Computed values

r2SCAN run on MgHfPt₂Bi₂ [I-42d, tetragonal] finished: bulk modulus = 108 GPa
r2SCAN run on KBaPaO4 [I4mm] finished: electron effective mass in the ab plane = 28 m_0
r2SCAN run on bismuth dioxide [R3m, rhombohedral] finished: ω_p = 1.20 eV, rms electron group velocity at E_F = 2.37 ×10⁵ m/s, λ × ρ_0 = 83.4 ×10⁻¹⁶ Ω m², lowest Drude plasma frequency = 1.20 eV, maximum plasma energy ħω_p = 1.22 eV, electrical resistivity times electron mean free path (ρ·λ) for transport along the best axis = 81.5 ×10⁻¹⁶ Ω m²
r2SCAN+rVV10 run on C₁₃H₁₁N [Pc, monoclinic] finished: energy above the ground-state hull = 182 meV atom⁻¹, cohesive energy per atom = 5.21 eV/atom, theoretical density = 1.29 g/cm^3
HSE06 run on Pd₄Sn₃Si [Pm, monoclinic] finished: theoretical E_gap = 0.00 eV
r2SCAN+U run on Tutton salt Cs₂Cr(SO₄)₂·6H₂O finished: nearest-neighbour H–O distance = 0.98 Å, nearest-neighbour S–O distance = 1.47 Å, nearest-neighbour Cr–O distance = 2.05 Å, nearest-neighbour Cs–O distance = 3.12 Å
r2SCAN run on Ca₂NiAgN [P4/mmm, tetragonal] finished: magnetic moment per atom = 0.00 μB per atom
r2SCAN+rVV10 run on BaSb₂S₄ [Cmcm, orthorhombic] finished: C11 = 108 GPa, C12 = 46.0 GPa, C13 = 38.0 GPa, C22 = 77.0 GPa, C23 = 55.5 GPa, C33 = 87.3 GPa
r2SCAN run on La8RhAg2 [C2/m] finished: ε_2 at 3 eV excluding the intraband (Drude) term = 10, ε_2 at 5 eV excluding the intraband (Drude) term = 4.5
r2SCAN run on Ca2VN3 [C2/c] finished: C11 = 161 GPa, C12 = 53.3 GPa, C13 = 62.3 GPa, C22 = 214 GPa, C23 = 62.4 GPa, C33 = 214 GPa
r2SCAN+rVV10 run on C₂₂H₁₈Cu₄I₄N₄S₂ [P-1, triclinic] finished: bulk modulus = 13 GPa
r2SCAN run on MoPd9Cu2 [P4/mmm] finished: ΔE_f = -0.06 eV/atom
r2SCAN run on SrLaPd₂In₄ [Amm2, orthorhombic] finished: average interband dielectric loss factor ε″ over the 800–2500 nm band = 33
r2SCAN run on PrMnGe [P4/nmm, tetragonal] finished: largest local spin moment inside an atomic sphere, neglecting 4f moments = 3.92 μB
r2SCAN+rVV10 run on Cs₂MnPo₂ [Ibam, orthorhombic] finished: energy above the ground-state hull = 0.0 meV atom⁻¹, cohesive energy per atom = 2.91 eV/atom, theoretical density = 5.38 g/cm^3, energy of formation including the spin-orbit interaction = -0.845 eV/atom
r2SCAN run on CuZnSn [F-43m, cubic] finished: reflectance dip wavelength = 610 nm, dip reflectance = 44 %